DFT results

Crystal  Space group  Case  Method  Remark  Result
O$_2$Zr  P4$_2$/nmc  (001) in-plane biaxial strain of +2.4%  CHGNet 0.3.0 (machine-learned potential)  -  strain energy 18.23 meV/atom; direction-averaged in-plane stress σ$_{ip}$ (positive for tension) 9.983 GPa
ordered Hf$_{0.5}$Ti$_{0.5}$Ge$_{0.5}$Si$_{1.5}$  C2  +3% shear, axes [001] and [010]  rev-vdW-DF2  -  N(E) within ~0.2 eV of E$_F$ 0.344 states/eV per atom; strain energy 3.171 meV/atom; shearing stress (τ) 2.160 GPa
SSeSnZn  -  sheet, in the SnCdSSe lattice  GGA-PBE  doubtful  VBM depth below vacuum 5.4 eV
Al$_2$CoPt  P3m1  -  GGA-PBEsol  -  spin polarization P close to the Fermi level -30.71 %